## TaMoS2Se2, sheet
PBEsol results
density of electronic states g(E) within roughly 0.2 eV on either side of the Fermi level: 0.497 states/eV per atom